Computed values

Compound  Symmetry  Method  Remark  Formation energy [eV atom⁻¹]
RhCuF$_6$  Cm  r²SCAN+rVV10  -  -1.71
WSn$_4$C$_5$  P3m1  rMS-RPBEl  -  0.88
Ir$_3$Al$_3$Si  R-3m  DFT-PBEsol  -  -0.66
HfZrN$_2$O  I4mm  DFT-PBEsol  -  -2.27
MoTa$_3$Co$_7$Cu  P3m1  DFT-r2SCAN  doubtful: it includes the strain energy of another functional's geometry  -0.03
Pd$_9$AuSn$_2$  P4/mmm  DFT-PBEsol  -  -0.36
Ba$_2$Tl$_2$O$_5$  Ima2  SCAN  doubtful: it includes the strain energy of another functional's geometry  -1.80
KLiTlAs  R3m  DFT-HSE06  -  -0.47
Li$_2$SrSe$_2$  P-3m1  MACE-MPA-0+D3(BJ) (machine-learned potential)  -  -1.64
Cs$_3$Hg$_3$P$_2$  R-3m  DFT-r2SCAN  -  -0.09
Hg3Mg5S7Se  P3m1  DFT-PBEsol  -  -0.92
AuBiS  P1  r²SCAN+D3(BJ)-ATM  doubtful: the cell's symmetry or starting geometry may have kept it from a lower structure  -0.03